[r2SCAN] Cu2Al (P21/m) (remark: without LO-TO splitting): highest optical phonon frequency at Γ = 333 cm^-1